Calculated properties

When Au2Ti (space group I4/mmm, no. 139) is calculated with r2SCAN0, the a-axis lattice constant is 3.440 Å and the cell length c is 8.640 Å. Experimentally, it has a = 3.43 Å.
When xenotime O4PY (space group I41/amd, no. 141) is calculated with r2SCAN, the a-axis lattice constant is 6.900 Å and the cell length c is 6.028 Å. When it is measured, a = 6.88, c = 6.03 Å (xenotime, natural mineral).